First-principles data

Formula	Symmetry	Method	Result
In4Ca	Imma, no. 74	r2SCAN	nearest neighbours (In–In) 2.98 Å; nearest neighbours (Ca–In) 3.33 Å
CuK2P3S9	P21/c, no. 14	r2SCAN+rVV10	gap slope with pressure -84.6 meV/GPa; theoretical gap slope with log volume 1.49 eV; theoretical least direct gap slope with log volume 1.48 eV; hydrostatic bulk modulus 17.7 GPa
NpAuRbS3	Cmcm, no. 63	r2SCAN+rVV10	field gradient Vzz (Rb) 2.81 ×10²¹ V/m²; field gradient's asymmetry (Rb) 0.60; quadrupole coupling size (Rb) 9.06 MHz; highest NQR line (Rb) 4.79 MHz
MoW2Ta	Immm, no. 71	r2SCAN	field gradient Vzz (Mo) 2.46 ×10²¹ V/m²; field gradient's asymmetry (Mo) 0.16; quadrupole coupling size (Mo) 1.31 MHz; highest NQR line (Mo) 0.391 MHz
AlFeCoS4	P4122, no. 91	r2SCAN shifted to the HSE06 gap	refractive index at long wavelengths 2.99; electronic permittivity 8.92; refractive index at 589 nm 3.76; birefringence at long wavelengths 0.095; birefringence at 589 nm 0.498; onset of direct absorption at 1 per μm 2.17 eV
Na3Cr3GeO8	R-3m	r2SCAN+U	hole mass (in the ab plane) 4.5 m_e; hole mass (along c) 10 m_e
HgCuNa2Br6	P1, no. 1	HSE06	theoretical band gap 2.0 eV
AlPd6Se2	I4mm, no. 107	r2SCAN	interband ε2 (0.5 eV) 49; interband ε2 (0.75 eV) 38; interband ε2 (1 eV) 45; interband ε2 (1.25 eV) 40; interband ε2 (1.5 eV) 38; interband ε2 (2 eV) 23
Y4CON2	I4/mmm, no. 139	HSE06	theoretical band gap 0.0 eV
TiCrTlCl6	C2/c, no. 15	r2SCAN+U+rVV10	nearest neighbours (Ti–Cl) 2.36 Å; nearest neighbours (Cr–Cl) 2.39 Å; nearest neighbours (Tl–Cl) 3.14 Å
MoCrLaCaO6	Pc, no. 7	HSE06	sizes of the largest moments within atomic spheres (Cr) 2.37 μB; sizes of the largest moments within atomic spheres (Mo) 1.02 μB
Cs2B12Br12	R-3, no. 148	r2SCAN+rVV10 shifted to the HSE06 gap	onset of direct absorption at 1 per μm 4.43 eV; theoretical onset above band gap 0.55 eV; onset of direct absorption at 10 per μm 6.36 eV; direct absorption at 589 nm 0.00 per μm; efficiency of an ideal solar cell 0.5 μm thick by direct absorption 0.0 %
silver indium sulfide	P3m1, no. 156	r2SCAN+rVV10	field gradient Vzz (Ag) 7.00 ×10²¹ V/m²; field gradient's asymmetry (Ag) 0.00; field gradient Vzz (In) -12.6 ×10²¹ V/m²; field gradient's asymmetry (In) 0.00; quadrupole coupling size (In) 236 MHz; highest NQR line (In) 39.3 MHz
Ir4La2GeSb3	P-4m2, no. 115	r2SCAN	permittivity at 633 nm (ε1) 3.0; permittivity at 633 nm (ε2) 13
La3Pt4As4	Immm	r2SCAN	mean Bader charge (La) 1.66 e; mean Bader charge (Pt) -0.85 e; mean Bader charge (As) -0.39 e
cerium gallate	Pnma, no. 62	r2SCAN+U	hole mass (along c) 15 m_e; hole mass (along b) 19 m_e; hole mass (along a) 25 m_e